Compound, Case, Theory, Remark, Fermi contact coupling A_iso of ¹⁷O [MHz], Principal ¹⁷O HFCC (smallest in magnitude) [MHz], Intermediate-magnitude principal value of the ¹⁷O hyperfine tensor [MHz], Oxygen-17 principal hyperfine parameter A of largest magnitude [MHz]
amorphous Ga-Zn oxide (Ga:Zn = 2:1), "O atom (neighbours Ga at 1.87 Å (which has 4 O), Ga at 1.89 Å (4 O), Ga at 1.92 Å (3 O); 3.18 Å from the defect) at an O vacancy holding one H (charge 0; as H on metal; the missing O was bonded to 2 Ga and 1 Zn; nearest metals Ga at 1.8 Å, Ga at 2.0 Å, Zn at 2.4 Å, Ga at 3.6 Å and Ga at 3.6 Å)", LAK on r²SCAN geometries, not checked against measurements; a learned potential made the glass; it may ionize in a larger cell; this form is never the stable one in HSE06, -94.0, -86.0, -87.0, -108
a-Ga2O3, "O atom (neighbours Ga at 1.87 Å (which has 3 O), Ga at 1.95 Å (5 O), Ga at 1.95 Å (4 O); 1.91 Å from the defect) at an O vacancy with one H 3.0 Å away (charge 0; as H on metal; the missing O was bonded to 3 Ga; the metals nearest to the vacant site are Ga at 1.2 Å, Ga at 1.8 Å, Ga at 2.5 Å, Ga at 3.1 Å and Ga at 3.2 Å)", HSE06 on r²SCAN geometries, not checked against measurements; a learned potential made the glass; this form is never the stable one in HSE06, -33.2, -18.0, -18.2, -63.5